DFT results

compound  system  theory  min. WBI, Sc–O(ligand carboxyl)  maximum bond order (Wiberg) between Sc and a coordinated carboxyl O  bond order between scandium and coordinated OH⁻ from Wiberg analysis  smallest WBI between Sc and a coordinated water molecule  WBI_max(Sc–OH₂)
[Sc(C$_2$H$_5$NO$_2$)(OH)(H$_2$O)$_4$]2+ (solvent: water)  pentagonal bipyramidal, singlet, ligand bound by 2 carboxyl O, protonated at amine N; ligand, in any protonation state: glycinate  ωB97M-V/SMD//B3LYP-D4 with no outer waters  0.29  0.30  0.87  0.28  0.33